Q: What does rev-vdW-DF2 with spin-orbit coupling give for a SnSSe (Se-Sn-S from the bottom) on HfSe2 bilayer in AbC AbC stacking (site order bottom to top, uppercase = anion, coherently strained layers) (remark: not checked against measurements)?
A: The valence band maximum relative to the vacuum above (at Γ) is -5.892 eV, the share of the valence band maximum on layer 1 from the bottom is 98 %, the share of the valence band maximum on layer 2 from the bottom is 2 %, the conduction band minimum relative to the vacuum above (at M) is -5.703 eV, the share of the conduction band minimum on layer 1 from the bottom is 49 % and the share of the conduction band minimum on layer 2 from the bottom is 51 %.

Q: What does r2SCAN+rVV10 give for an α-In2Se3-type monolayer of In2S2Se (S-In-Se-In-S from the bottom) (relaxed from a polar start, fourfold metal below and sixfold above) (remark: not checked against measurements; another form is lower than the polar one)?
A: The valence band maximum relative to the vacuum above (at 0.25 of the way from Γ to M) is -6.977 eV and the conduction band minimum relative to the vacuum above (at Γ) is -5.812 eV.

Q: What does r2SCAN+rVV10 give for a bilayer of WSiGeN4 (N-Ge-N-W-N-Si-N from the bottom) on WSi2N4 in AbBcBbA CbBaBbC stacking (sites lettered from the bottom, anions in capitals, strained to a common lattice) (remark: not checked against measurements)?
A: The valence band maximum relative to the vacuum above (at Γ) is -4.595 eV, the share of the valence band maximum on layer 1 from the bottom is 98 %, the share of the valence band maximum on layer 2 from the bottom is 2 %, the conduction band minimum relative to the vacuum above (at K) is -3.102 eV, the share of the conduction band minimum on layer 1 from the bottom is 0.00 % and the share of the conduction band minimum on layer 2 from the bottom is 100 %.

Task: estimate the HSE06 on r2SCAN+rVV10 geometries result for an α-In2Se3-type monolayer of GaInS2Se (S-Ga-Se-In-S from the bottom) (relaxed from a polar start, fourfold metal below and sixfold above) (remark: not checked against measurements; another form is lower than the polar one).
Answer: valence band maximum relative to the vacuum above (at 0.17 of the way from Γ to M) -7.110 eV and conduction band minimum relative to the vacuum above (at Γ) -5.810 eV

Q: What does optB86b-vdW give for 6-layer WS2 stacked AbA BcB CaC BcB CaC AbA from bottom to top (anion positions in capital letters, lowest atomic plane first) (remark: not checked against measurements)?
A: The valence band maximum relative to the vacuum above is -5.393 eV and the conduction band minimum relative to the vacuum above is -4.314 eV.

Task: estimate the DFT-r2SCAN result for an α-In2Se3-type Al2SeTe2 monolayer ordered Se-Al-Te-Al-Te upward (initialized polar with the tetrahedrally coordinated metal underneath the octahedrally coordinated one, then relaxed) (remark: not checked against measurements; another form is lower than the polar one).
Answer: valence band maximum relative to the vacuum above -5.564 eV and conduction band minimum relative to the vacuum above -5.020 eV

Task: estimate the optB86b-vdW result for a bilayer of GaSe-type Ga2SeTe (Se-Ga-Ga-Te from the bottom) on SnSe2 in AbC BccB stacking (site order bottom to top, uppercase = anion, coherently strained layers) (remark: not checked against measurements; rough, as the gap is nearly or fully closed).
Answer: valence band maximum relative to the vacuum above -5.036 eV and conduction band minimum relative to the vacuum above -5.001 eV

Q: What does rev-vdW-DF2 give for a bilayer of SnSSe (Se-Sn-S from the bottom) on SnSSe (S-Sn-Se from the bottom) in AbC BcA stacking (anion positions in capital letters, lowest atomic plane first) (remark: not checked against measurements)?
A: The valence band maximum relative to the vacuum above is -6.458 eV and the conduction band minimum relative to the vacuum above is -5.893 eV.